First-principles data

* CaY [P-3m1]: r²SCAN saturation magnetization 0.10 T, spin polarization P at the Fermi energy -32 %
* CoNi9Al2 [P-1]: r²SCAN saturation magnetization 0.51 T, spin polarization P at the Fermi energy -62 %
* Bi15O48SrTi12 [P1]: r²SCAN saturation magnetization 0.012 T
* Br2Cl4PuTl2 [C2/m]: r2SCAN+U saturation magnetization 0.16 T
* Ir5Sc4Ta [P4/mmm]: r²SCAN saturation magnetization 0.011 T, spin polarization P at the Fermi energy 3 %
* Ti10CoSnSb4 [I422]: r²SCAN saturation magnetization 0.068 T, spin polarization P at the Fermi energy -13 %
* CoCrIrMo [Pmmm]: r²SCAN saturation magnetization 0.14 T, spin polarization P at the Fermi energy 3 %
* GeIrNi14 [Amm2]: r²SCAN saturation magnetization 0.65 T, spin polarization P at the Fermi energy -67 %
* CrFe5V6 [Immm]: r²SCAN saturation magnetization 0.26 T, spin polarization P at the Fermi energy 40 %
* NiIrGa [Cm]: r²SCAN saturation magnetization 0.18 T, spin polarization P at the Fermi energy -16 %
* NiPd2 [C2/m]: r²SCAN saturation magnetization 0.45 T, spin polarization P at the Fermi energy -61 %
* O4PaRb2 [I4/mmm]: r²SCAN saturation magnetization 0.085 T, spin polarization P at the Fermi energy -94 %
* TlAgMn2Br8 [P-3]: r2SCAN+U+rVV10 saturation magnetization 0.26 T, spin polarization P at the Fermi energy 100 %
* NaRb3Te6U2 [C2/m]: r2SCAN+rVV10 saturation magnetization 0.10 T, spin polarization P at the Fermi energy 100 %
* IrNi6V [Amm2]: r²SCAN saturation magnetization 0.39 T, spin polarization P at the Fermi energy -67 %
* ScSi3V4 [Amm2]: r²SCAN saturation magnetization 0.013 T, spin polarization P at the Fermi energy -15 %
* WMo2Cr3 [Cmmm]: r²SCAN saturation magnetization 0.073 T, spin polarization P at the Fermi energy -12 %
* Cl6InLiNp [P-31c]: r2SCAN+rVV10 saturation magnetization 0.13 T
* AuI6U [C2/m]: r2SCAN+rVV10 saturation magnetization 0.037 T
* Sc5Si2Te [I4/mcm]: r²SCAN saturation magnetization 0.22 T, spin polarization P at the Fermi energy 44 %
* CaIrY3 [P2_1/m]: r²SCAN saturation magnetization 0.047 T, spin polarization P at the Fermi energy 4 %
* CsI6PuTl2 [R3]: r2SCAN+U saturation magnetization 0.11 T
* Mn2FeCuN [P4/mmm]: r²SCAN saturation magnetization 1.93 T, spin polarization P at the Fermi energy -43 %
* AuLa4Te3 [Cmmm]: r2SCAN+rVV10 saturation magnetization 0.028 T, spin polarization P at the Fermi energy -21 %